Cr2GaC MAX phase (P63/mmc), N substituting for C, 25% N by DFT-LDA → density of states N(E) averaged over approximately E_F ± 0.4 eV 0.924 states/eV per atom
Hf2TiN3 (C2/m) by r²SCAN → density of states N(E) averaged over approximately E_F ± 0.4 eV 0.346 states/eV per atom
LiIn2 (P-3m1), substitutional gallium impurity at the lithium site, Ga doping level: 25% by revPBE (remark: doubtful: the k-mesh, or the interpolation on it, may be too coarse) → density of states N(E) averaged over approximately E_F ± 0.4 eV 0.442 states/eV per atom
YRu3AlSi (P-6m2) by GGA-PBEsol → density of states N(E) averaged over approximately E_F ± 0.4 eV 0.930 states/eV per atom
Ag5CuSn2 (Pmm2), substitutional germanium impurity at the tin site (site 1 of 2), Ge doping level: 12.5% by GGA-PBE (remark: doubtful) → density of states N(E) averaged over approximately E_F ± 0.4 eV 0.286 states/eV per atom
SrSnP (P4/nmm), neutral strontium-site vacancy, cell size N_atoms = 24 by r²SCAN (remark: doubtful: the average over energy may be far from the value at the Fermi level itself, and can even change the other way) → density of states N(E) averaged over approximately E_F ± 0.4 eV 0.292 states/eV per atom
TiTa7Al2C6 (P3m1) by WC → density of states N(E) averaged over approximately E_F ± 0.4 eV 0.254 states/eV per atom
ordered W0.5Mo0.5B2 (R3m), substitutional selenium impurity at the boron site (site 2 of 4), 1-in-16 replacement by DFT-LDA → density of states N(E) averaged over approximately E_F ± 0.4 eV 0.255 states/eV per atom
IrPtO4 (Cmmm) by SCAN → density of states N(E) averaged over approximately E_F ± 0.4 eV 0.329 states/eV per atom, spin polarization ratio near the Fermi energy -28.20 %, maximum spin magnetic moment on a single atom 0.536 μB
GeSi3C3Sn (Pm) by GGA-PBE → density of states N(E) averaged over approximately E_F ± 0.4 eV 0.116 states/eV per atom
τ-Co23B6 by GGA-PBE → density of states N(E) averaged over approximately E_F ± 0.4 eV 1.059 states/eV per atom, spin polarization ratio near the Fermi energy -51.63 %, maximum spin magnetic moment on a single atom 1.926 μB
AuAg2 (P-3m1) by PBEsol+D3 (remark: doubtful) → density of states N(E) averaged over approximately E_F ± 0.4 eV 0.276 states/eV per atom
Cu3Sn (P63/mmc) by PW91 → density of states N(E) averaged over approximately E_F ± 0.4 eV 0.256 states/eV per atom
ordered Sn0.25Ge0.75 (R3m), neutral antisite tin on the germanium sublattice (next to 3 Ge and 1 Sn), cell size N_atoms = 28 by GGA-PBEsol → density of states N(E) averaged over approximately E_F ± 0.4 eV 0.077 states/eV per atom
Zn2C (Pnnm), substitutional cobalt impurity at the zinc site, 1-in-16 replacement by GGA-PBEsol → density of states N(E) averaged over approximately E_F ± 0.4 eV 0.202 states/eV per atom
Sc2Ta2Al3 (Cmmm) by optB88-vdW → density of states N(E) averaged over approximately E_F ± 0.4 eV 0.554 states/eV per atom
Ru5Ir (R32), substitutional platinum impurity at the iridium site, 1-in-4 replacement by LAK → density of states N(E) averaged over approximately E_F ± 0.4 eV 0.820 states/eV per atom
RuNiAl2 (P4/mmm), substitutional copper impurity at the ruthenium site, 1-in-8 replacement by WC → density of states N(E) averaged over approximately E_F ± 0.4 eV 0.370 states/eV per atom
rocksalt MnO, substitutional gold impurity at the manganese site, 1-in-16 replacement by DFT-LDA (remark: not the ground state) → density of states N(E) averaged over approximately E_F ± 0.4 eV 0.444 states/eV per atom, spin polarization ratio near the Fermi energy 18.87 %, net spin magnetic moment per cell 69.61 μB, maximum spin magnetic moment on a single atom 4.442 μB
NbWTe4 (P-6m2), neutral tellurium-site vacancy (next to 3 Nb), cell size N_atoms = 24 by GGA-PBEsol → density of states N(E) averaged over approximately E_F ± 0.4 eV 0.271 states/eV per atom
α-Ta5Si3 (I4/mcm) by GGA-PBE → density of states N(E) averaged over approximately E_F ± 0.4 eV 0.355 states/eV per atom
P (Cmce) by DFT-LDA → density of states N(E) averaged over approximately E_F ± 0.4 eV 0.083 states/eV per atom
GaAlPN (Pmm2), neutral antisite gallium on the aluminum sublattice, cell size N_atoms = 32 by r²SCAN (remark: doubtful) → density of states N(E) averaged over approximately E_F ± 0.4 eV 0.032 states/eV per atom
BaSrTiMnO6 (Pmmm) by GGA-PBE (remark: doubtful) → density of states N(E) averaged over approximately E_F ± 0.4 eV 0.068 states/eV per atom, spin polarization ratio near the Fermi energy 73.36 %
VNbSe2S2 (P3m1), substitutional bromine impurity at the selenium site (next to 3 Nb), 1-in-8 replacement by vdW-DF-cx → density of states N(E) averaged over approximately E_F ± 0.4 eV 0.635 states/eV per atom, spin polarization ratio near the Fermi energy 19.50 %, maximum spin magnetic moment on a single atom 0.890 μB
ordered NiGe0.5Si0.5 (P21/m), neutral antisite nickel on the germanium sublattice, cell size N_atoms = 32 by GGA-PBEsol → density of states N(E) averaged over approximately E_F ± 0.4 eV 0.414 states/eV per atom
WMoC (I-4m2), neutral C vacancy (next to 4 Mo and 2 W), 30-atom cell by r²SCAN → density of states N(E) averaged over approximately E_F ± 0.4 eV 0.431 states/eV per atom
ZrTiSnSe6, I substituting for Se (next to 2 Sn and 1 Ti) in a sheet, 16.7% I by GGA-PBEsol → density of states N(E) averaged over approximately E_F ± 0.4 eV 0.281 states/eV per atom
RhCoAl2 (P4/mmm), neutral cobalt-site vacancy, cell size N_atoms = 32 by GGA-PBEsol → density of states N(E) averaged over approximately E_F ± 0.4 eV 0.335 states/eV per atom, net spin magnetic moment per cell 0.001 μB, maximum spin magnetic moment on a single atom 0.000 μB
ordered TaW0.5Mo0.5S4 (Pmm2), neutral sulfur-site vacancy (site 2 of 4), cell size N_atoms = 24 by PBE+D3(BJ) → density of states N(E) averaged over approximately E_F ± 0.4 eV 0.250 states/eV per atom
In3P2As (P-3m1), neutral indium-site vacancy (next to 3 As and 3 P), cell size N_atoms = 24 by GGA-PBEsol (remark: doubtful) → density of states N(E) averaged over approximately E_F ± 0.4 eV 0.549 states/eV per atom
Si2CGe (Cm) by GGA-PBE → density of states N(E) averaged over approximately E_F ± 0.4 eV 0.099 states/eV per atom